Computed values

DFT-r2SCAN gives an O atom (bonded to 1 In and 3 Zn; 3.37 Å from the defect) at interstitial H (charge -1; as a hydroxyl; nearest metals Zn at 2.5 Å, Zn at 2.6 Å, Zn at 2.6 Å, Zn at 2.7 Å and In at 2.7 Å) in amorphous indium-zinc oxide (1:5 In:Zn) (remark: such values missed their lab check; a learned potential made the glass; it may ionize in a larger cell; metals trap two of the electrons, and in HSE06 such forms are almost never as stable as charge +1; includes a lasting rearrangement of the glass) a quadrupole coupling C_Q of ¹⁷O of 4.03 MHz and a field-gradient asymmetry η of 0.28.

HSE06 on r2SCAN geometries predicts that an O atom (bonded to 2 In and 1 Ga; 2.77 Å from the defect) at an O vacancy (charge +2; the missing O was bonded to 4 In; nearest metals In at 2.3 Å, In at 2.3 Å, In at 2.5 Å, In at 2.7 Å and Ga at 3.8 Å) in amorphous indium-gallium oxide (2:1 In:Ga) (remark: such values missed their lab check; a learned potential made the glass) has a quadrupole coupling C_Q of ¹⁷O of 5.61 MHz.

r2SCAN+rVV10 gives an O atom (in C4H13N2OTi; bonded to H and Ti; donating an H bond to O) of the adsorbed product of the step O-Ti(NMe2)3* + OH → O-Ti(NMe2)2(OH)* + NMe2 (earlier: Ti(NMe2)4 binds at O-H and loses NMe2 as HNMe2) on hydroxylated anatase TiO2(001) at a terminal OH coverage of 4.7 nm⁻² (coverage = 0.78/nm2) (remark: the real surface's full reconstruction is left out; the product may have lower forms) a bond length O-H of 0.97 Å, a bond length O-Ti of 1.79 Å, a hydrogen-bond length from H to its acceptor (donated to O) of 1.90 Å and a height above the adsorbate-free surface's top heavy atom of 2.0 Å.

LAK on r2SCAN geometries predicts that an O atom (bonded to 1 In and 2 Zn; 3.25 Å from the defect) at an O vacancy (charge 0; the missing O was bonded to 1 In, 1 Ga and 2 Zn; nearest metals Zn at 1.8 Å, In at 1.9 Å, Zn at 1.9 Å, Ga at 2.5 Å and Zn at 3.4 Å) in a-InGaZnO (In:Ga:Zn = 1:1:2) (remark: such values missed their lab check; a learned potential made the glass) has a quadrupole coupling C_Q of ¹⁷O of 4.04 MHz.

r2SCAN-D4/SMD//B3LYP-D4 gives the cleavage of the Nb–O bond by aqueous HF2⁻ in the NbO(OH)2-ONbO(OH)2 cluster model of Nb2O5 (extra explicit waters: 3, etchant: 1 M, path: new group binds to the metal first) (remark: this method missed its lab check; includes the metal's uptake of water; the metal may hold too few waters; forms with a further bridge, which can be much lower, were left out) a Gibbs energy of the reactant complex relative to the separated reactants (25 °C) of -32.7 kJ/mol, a Gibbs energy of the second transition state relative to the separated reactants (Nb-F forms, 25 °C) of -54.2 kJ/mol, a Gibbs energy of the second intermediate relative to the separated reactants (with the bond whole and a new group other than water on the metal, 25 °C) of -107.2 kJ/mol and a Gibbs energy of the product complex relative to the separated reactants (25 °C) of -80.9 kJ/mol.

RPBE-D3(0) on r2SCAN+rVV10 geometries predicts that one Se atom on free-standing monolayer h-BN with a four-atom hole (one N and its three neighbours) (at the transition state for permeation) (remark: bonds of the sheet break open; the top is no saddle, but the path's highest minimum) has a net spin moment of 0.00 μB, a size of the largest atomic moment that opposes the main one (in its PAW sphere) of 0.35 μB and a size of the largest atomic moment (in its PAW sphere) of 0.46 μB.

r2SCAN ΔSCF on r2SCAN+rVV10 geometries predicts that a C atom (bonded to 3 H and N; one of 8 alike) of intact adsorbed Zr(NMe2)4 on pristine Ir(111) (coverage = 0.98/nm2) (remark: not checked against measurements) has a core-level C 1s binding-energy shift (relative to C bonded to 3 H and N in gaseous Zr(NMe2)4, a mean over 8 such atoms, after adding the adsorbate-free surface's work function) of -0.69 eV, an initial-state part of the C 1s shift (relative to C bonded to 3 H and N in gaseous Zr(NMe2)4, a mean over 8 such atoms, after adding the adsorbate-free surface's work function) of 1.59 eV and a final-state (screening) part of the C 1s shift (relative to C bonded to 3 H and N in gaseous Zr(NMe2)4, a mean over 8 such atoms, after adding the adsorbate-free surface's work function) of -2.28 eV.

DFT-PBEsol predicts that the band of the Si-O stretch of O bonded to La and Si (the higher in wavenumber of 2 such; one mode per cell) at the reacting site before the step La-O-H* + HfCl4 → La-O-HfCl3* + HCl (earlier: LaCp3 binds at O-H and loses Cp as CpH, then H2O replaces the grafted group's Cp with OH, releasing CpH (twice)) on Q³ α-cristobalite SiO2(101) surface (4.9 SiOH nm⁻²) (1.6 nm² per periodic cell) (remark: other bonds also changed, which the equation doesn't show) has a mean length of the stretching bonds of 1.588 Å.

DFT-HSE06 gives an Ir-for-Sr substitution in cubic SrTiO3 (Pm-3m) (chemical potentials referenced to the elemental phases) (remark: an unsure finite-size correction; a hybrid suits this metal reservoir poorly; not checked against measurements) a formation energy with Fermi level at valence band top (charge +5) of 1.88 eV.

DFT-HSE06 predicts that near-interface H interstitial in the o-HfO2(100)/a-Al2O3 stack (on the a-Al2O3 side, 3.5 Å from interface 1, bonds: 1 O at charge +1, 2 Al at charge -1) (remark: one site in one model; a metastable level; its depth differs with its charge; this method missed its lab check; includes rebonding) has a vertical level above valence band of orthorhombic HfO2 (charge 0 to +1) of 0.52 eV, a relaxation energy after the vertical transition (charge 0 to +1) of 5.24 eV and a mass-weighted displacement ΔQ between the charge states (+1/0) of 8.2 amu^½ Å.

r2SCAN+rVV10//rev-vdW-DF2 predicts that SiH3SiH2/Si-terminated TaSi2(10-12) with an Cl precoverage of 9.2 nm⁻² (slab cell with a surface area of 1.53 nm²) (remark: the same calculation in rev-vdW-DF2 missed its lab check on clean surfaces; the surface itself rearranges; the layer rearranges into a higher form than its reference, and a lower one may exist; the layer has a lower arrangement that the search missed; may include a further rebuilding of the surface; the layer is metastable) has a formation energy (against SiH4(g) and H2(g)) of 0.63 eV.

ωB97M-V/SMD//B3LYP-D4 gives the second transition state in the aqueous cleavage of the Si-C bond of Si(OSiH3)2(OH)-CH3 (a cluster model of a low-k organosilicate) by OH⁻ with N(CH3)4⁺ (3 further explicit waters, etchant at 1 mol/L, its parts already together, associative path; at this point: Si-C breaks and H transfer) a Si-C Wiberg bond order (bond to the leaving group) of 0.20, an intrinsic atomic orbital charge on the central Si of 1.87 e and an intrinsic atomic orbital charge on the leaving C of -1.05 e.

r2SCAN+rVV10 gives the reaction HI(g) → I(surface) + 1/2 H2(g) on initially clean Ru(10-10) after adsorption of 8.7 I atoms per nm² (0.92 nm² slab cell) (remark: this method missed its lab check; its electronic state is in doubt; r2SCAN+rVV10's magnetism here may be an artefact) a mean reaction energy (from zero up to this coverage) of -2.06 eV.

DFT-r2SCAN predicts that Cu on Al's site in rhombohedral LaAlO3 (R-3c) (net spin 0 μB at charge +2 and 1 μB at charge +1) (remark: the spin is unsure; one charge would lose its carrier to a band; the carrier changes its orbital on the way; such barriers missed their lab check, and real ones can be far lower) has a classical capture barrier from the configuration-coordinate curves (hole capture at charge +1) of 0.15 eV and a Marcus capture barrier (hole capture at charge +1) of 0.15 eV.

PBE0-D3(BJ) on r2SCAN+rVV10 geometries gives one Kr atom in MgSiO3 (amorphous) (lowest-energy solute site in one amorphous cell, centred 2.23 Å from the nearest atom of the solute-free host, minimum solute–host separation r(Kr–O) = 2.92 Å) (remark: not checked against measurements; a learned potential made the glass; bonds of the glass change) a solution energy (from the free gas, negative if bound) of 0.32 eV.

DFT-r2SCAN predicts that an In atom (bonded to 6 O; to 5 O without the defect; 3.44 Å from the defect) at an O vacancy holding two H (charge +2; as one H on metal and a hydroxyl; the missing O was bonded to 3 In; nearest metals In at 2.2 Å, In at 2.3 Å, In at 2.4 Å, In at 3.2 Å and In at 3.2 Å) in a-In2O3 (remark: not checked against measurements; a learned potential made the glass; without the cell's charged background, about 0.2 eV higher per unit of positive charge; with the core hole its sign may differ) has an initial-state In 1s binding-energy shift (relative to its element's mean in the defect-free film) of 0.24 eV and an initial-state In 1s binding-energy shift (relative to the same atom without the defect) of 0.05 eV.

TASK on r2SCAN geometries gives the 4H polytype of SiC (P6₃mc) with manganese substituted for 2.78% of its silicon atoms (1.3×10²¹ dopants per cm³) (periodic neutral impurity centers of 3m symmetry, pseudo-cubic site with a first shell of 4 C, pristine r2SCAN lattice vectors, non-SOC calculation) (remark: not checked against measurements; another form is close in energy, and other methods may prefer it) a calculated mean energy of the lowest majority-spin Mn d level in the gap (above the valence band edge) of 1.23 eV, a calculated bottom of the lowest majority-spin Mn d level in the gap (above the valence band edge) of 0.78 eV, a calculated top of the lowest majority-spin Mn d level in the gap (above the valence band edge) of 1.64 eV, a filling of the lowest majority-spin Mn d level in the gap of 52 % and a share on Mn of the lowest majority-spin Mn d level in the gap of 46 %.

DFT-HSE06 gives a N–P defect pair (N_O–P_Si) in zircon-type ZrSiO4 (charge +1, spin 1/2, about Cs symmetry, nucleus: Zr with 7 O at 2.09 to 2.30 Å and 1 N at 2.26 Å, 2.26 Å from the atom with the most spin) (remark: the isotropic part is numerically unsure by about 3 MHz; the isotropic part lacks core polarization) a principal ⁹¹Zr hyperfine value (smallest in size) of 10.6 MHz, a principal ⁹¹Zr hyperfine value (middle in size) of 11.5 MHz and a principal ⁹¹Zr hyperfine value (largest in size) of 13.9 MHz.

transition-state theory on RPBE//r2SCAN+rVV10 gives the reaction SiH3CH3(g) → SiH2CH3* + H* (dissociative adsorption; SiH2CH3 goes to the C atom and H to the Si atom) at two bonded surface atoms (bare Si and bare C) on otherwise hydrogen-terminated 4H-SiC(11-20) surface (A_cell = 1.07 nm²) (remark: r2SCAN+rVV10 missed its lab check on barriers) a log10 of the rate of crossing the barrier in s⁻¹ (from the gas at 1 Torr, per free site, 1100 °C) of -0.1, a log10 of the rate of crossing the barrier in s⁻¹ (from the gas at 1 Torr, per free site, 1350 °C) of 0.3 and a log10 of the rate of crossing the barrier in s⁻¹ (from the gas at 1 Torr, per free site, 1600 °C) of 0.5.

RPBE//r2SCAN+rVV10 predicts that the etch step SF4(g) → F (on 1 Cu) + SF3 (on 1 O), with the surface's Cu-Cu, Cu-Cu, Cu-Cu, Cu-Cu and Cu-Cu formed, and Cu-Cu, Cu-Cu, Cu-Cu, Cu-Cu and Cu-Cu parted (SF4 breaking its S-F bond) on bare (111) surface of Cu2O (A_cell = 1.24 nm²) (remark: not checked against measurements; the reference surface relaxed to a lower form; the surface is metastable, as it has a lower form) has an adsorption energy before reaction (negative if bound) of -0.02 eV and a reaction energy (from the separated reactants to the product) of -0.11 eV.

transition-state theory on ωB97M-V//r2SCAN+rVV10 gives the ligand transfer Cl* + Zn(C2H5)2 → C2H5* + ZnCl(C2H5), which hands C2H5 to a top La atom (originally bonded to 8 Cl) on (10-10) surface of LaCl3 (1.96 nm² slab cell) (remark: r2SCAN+rVV10 missed its lab check on barriers; a lower path may exist; the products lie above the transition state) a log10 of the rate of crossing the barrier in s⁻¹ (from the gas at 1 Torr, per free site, 150 °C) of -6.2, a log10 of the rate of crossing the barrier in s⁻¹ (from the gas at 1 Torr, per free site, 250 °C) of -4.8, a log10 of the rate of crossing the barrier in s⁻¹ (from the gas at 1 Torr, per free site, 350 °C) of -3.9, a log10 of the rate constant of crossing the barrier in s⁻¹ (from the adsorbed state, 150 °C) of -4.5, a log10 of the rate constant of crossing the barrier in s⁻¹ (from the adsorbed state, 250 °C) of -1.1 and a log10 of the rate constant of crossing the barrier in s⁻¹ (from the adsorbed state, 350 °C) of 1.2.

r2SCAN with half a core hole gives an O atom (of a hydroxyl; neighbours Zn at 1.89 Å (which has 4 O), Zn at 2.04 Å (5 O), In at 2.30 Å (6 O); H at 0.970 Å; 0.97 Å from the defect) at interstitial H (charge +1; as a hydroxyl; nearest metals Zn at 2.3 Å, Zn at 2.4 Å, Ga at 2.5 Å, In at 2.9 Å and In at 2.9 Å) in a-InGaZnO (In:Ga:Zn = 2:1:3) (1 eV broadening applied, energy calibrant: measured ZnO peak) (remark: not checked against measurements; a learned potential made the glass) a peak cross-section of the O K-edge absorption (1st of 4 peaks) of 1.10 Mb, a peak cross-section of the O K-edge absorption (2nd of 4 peaks) of 1.05 Mb, a peak cross-section of the O K-edge absorption (3rd of 4 peaks) of 0.84 Mb and a peak cross-section of the O K-edge absorption (4th of 4 peaks) of 0.59 Mb.

optB88-vdW//rev-vdW-DF2 gives the reaction Pt(CH3)2(cod)(g) + 29 H2O2(g) → Pt(s) + 10 CO2(g) + 38 H2O(g) (cod: 1,5-cyclooctadiene) (remark: this method missed its lab check, putting depositions too far uphill) an electronic reaction energy of -89.61 eV, a reaction free energy with each gas at 1 bar (200 °C) of -102.01 eV, a reaction free energy with each gas at 1 bar (300 °C) of -104.46 eV and a reaction free energy with each gas at 1 bar (400 °C) of -106.85 eV.

HSE06 on r2SCAN+rVV10 geometries gives ZrO2, polar orthorhombic phase (Pca21) (polar-phase (101) in-plane lattice, ε_∥ = 0%, this phase in its lowest-energy epitaxial orientation) (remark: not checked against measurements) an energy relative to the polar Pca21 film of 0.0 meV per formula unit.